DFT results

| Compound | Space group | Theory | Remark | Result |
|---|---|---|---|---|
| Ag4In5Ga2 | P-1 | r²SCAN | - | elastic modulus c11 106 GPa; elastic modulus c12 47.6 GPa; elastic modulus c13 43.0 GPa; elastic modulus c22 67.7 GPa; elastic modulus c23 51.1 GPa; elastic modulus c33 103 GPa |
| C12H15NO5S | P2_1 | r²SCAN+rVV10 | - | occupation n_2p per C atom 2.8; centroid of the occupied C 2p PDOS (E_VBM = 0) -4.66 eV; occupation n_1s per H atom 0.7; centroid of the occupied H 1s PDOS (E_VBM = 0) -5.37 eV; occupation n_2p per O atom 4.6; centroid of the occupied O 2p PDOS (E_VBM = 0) -3.80 eV |
| Th3P4-type Nd3Te4 | - | r²SCAN+rVV10 | - | real part of the dielectric function at 633 nm 11; imaginary relative permittivity (2nk) at 633 nm 2.8 |
| TlInPaCl6 | P-31c | r²SCAN+rVV10 shifted to the HSE06 gap | - | n(E ⊥ c) at 589 nm 1.83; refractive index nc at 589 nm 1.77 |
| Ti2PtGa | P4/mmm | r²SCAN | - | absolute local spin moment on Ti including SOC 0.67 μ_B |
| Ca3Pt4Zn4 | Immm | r²SCAN | metallic, and in good metals electrons carry most of the heat | bulk-to-shear modulus ratio 3.07; longitudinal sound velocity vL 3.86 km s⁻¹; shear wave velocity 1.84 km s⁻¹; mean acoustic wave velocity 2.07 km s⁻¹; Debye temp. 231 K; minimum lattice contribution to the thermal conductivity 0.59 W m-1 K-1 |
| Nd2Zn15Ge2 | R-3m | r²SCAN | metallic, and in good metals electrons carry most of the heat | bulk-to-shear modulus ratio 1.80; longitudinal sound velocity vL 4.49 km s⁻¹; shear wave velocity 2.53 km s⁻¹; mean acoustic wave velocity 2.82 km s⁻¹; Debye temp. 331 K; minimum lattice contribution to the thermal conductivity 0.83 W m-1 K-1 |
| BaAgF4 | I4/mcm | r²SCAN | - | modulus of rigidity (G) 17.4 GPa; E-modulus 47.3 GPa; Poisson ratio 0.36; calculated density 5.03 g/cm^3; B 54.9 GPa; universal anisotropy index A^U 0.28 |